Nb4V2Mo3 (space group P-3m1) | r2SCAN meta-GGA | m(V) 0.93 Bohr magnetons
NiTi3Sb2(PO4)6 (space group R3) | r2SCAN+U | m(Ni) 1.70 Bohr magnetons
Sc4GaBiO (space group Cmcm) | r2SCAN meta-GGA | m(Ga) -0.05 Bohr magnetons
KNaMoF6 (space group P-31c) | r2SCAN+U | m(Mo) 1.12 Bohr magnetons
KCuRhBr6 (space group C2) | r2SCAN+rVV10 | m(Cu) 0.52 Bohr magnetons | m(Rh) 0.03 Bohr magnetons
Y6NpO12 (space group R-3) | r2SCAN+U | m(Np) 1.06 Bohr magnetons
Rb4Mg3MnF12 (space group Im-3m) | r2SCAN+U | m(Mn) 4.27 Bohr magnetons
K3LiMn2Br9 (space group P-3m1) | r2SCAN+U+rVV10 | m(Mn) 4.29 Bohr magnetons
RbMnThS3 (space group Cmcm) | r2SCAN+rVV10 | m(Mn) 3.68 Bohr magnetons | m(Th) -0.07 Bohr magnetons
TlUV2O8 (space group P-3m1) | r2SCAN+U | m(U) 0.89 Bohr magnetons
NiIrPt2 (space group Cmmm) | r2SCAN meta-GGA | m(Ni) 1.09 Bohr magnetons | m(Ir) 0.21 Bohr magnetons | m(Pt) 0.16 Bohr magnetons
TlCoCrF6 (space group Cm) | r2SCAN+U | m(Co) 2.64 Bohr magnetons
eta-carbide-type W3Fe3N | r2SCAN meta-GGA | m(W) 0.04 Bohr magnetons | m(N) 0.03 Bohr magnetons
Rb5CrCl8 (space group Cmmm) | r2SCAN+U+rVV10 | m(Cr) 2.76 Bohr magnetons
Ba12SrAg5 (space group Immm) | r2SCAN meta-GGA | m(Sr) -0.14 Bohr magnetons
Zr2V3Co (space group Amm2) | r2SCAN meta-GGA | m(Co) -0.06 Bohr magnetons
RbAc2US6 (space group R3) | r2SCAN+rVV10 | m(U) 1.19 Bohr magnetons
Mn2Pt9As (space group P4/mmm) | r2SCAN meta-GGA | m(Mn) 4.13 Bohr magnetons
SrMnNiAs2 (space group I-4m2) | r2SCAN meta-GGA | m(Mn) 3.52 Bohr magnetons | m(Ni) -0.43 Bohr magnetons | m(As) -0.11 Bohr magnetons
CsIn2NpBr6 (space group R3) | r2SCAN+U | m(Np) 3.77 Bohr magnetons
CsGdCoO3 (space group Cmcm) | r2SCAN+U | m(Gd) 6.85 Bohr magnetons | m(Co) -2.40 Bohr magnetons
La6PuO12 (space group R-3) | r2SCAN+U | m(Pu) 2.18 Bohr magnetons
Co3Al (space group Fm-3m) | r2SCAN meta-GGA | m(Al) -0.05 Bohr magnetons
GdPaTe4 (space group Imm2) | r2SCAN+rVV10 | m(Gd) 7.09 Bohr magnetons | m(Pa) 0.93 Bohr magnetons
Cu3WTe4 (space group P-43m) | r2SCAN+rVV10 | m(W) 0.53 Bohr magnetons
Ir2NiGa (space group Fm-3m) | r2SCAN meta-GGA | m(Ir) 0.45 Bohr magnetons | m(Ni) 1.11 Bohr magnetons
RbLiPuBr5 (space group C2/c) | r2SCAN+U | m(Pu) 4.81 Bohr magnetons
Na4Mn3ZrSe8 (space group R-3m) | r2SCAN meta-GGA | m(Mn) 4.16 Bohr magnetons | m(Zr) 0.07 Bohr magnetons
Fe(AsF3)2(AsF6)2 (space group P21/c) | r2SCAN+U+rVV10 | m(Fe) 3.49 Bohr magnetons
LaMn12C6 (space group R-3m) | r2SCAN meta-GGA | m(La) -0.10 Bohr magnetons | m(C) 0.09 Bohr magnetons
Ag(PF6)2 (space group P-1) | r2SCAN+rVV10 | m(Ag) 0.60 Bohr magnetons
HfVB4 (space group Immm) | r2SCAN meta-GGA | m(Hf) -0.03 Bohr magnetons | m(V) 0.70 Bohr magnetons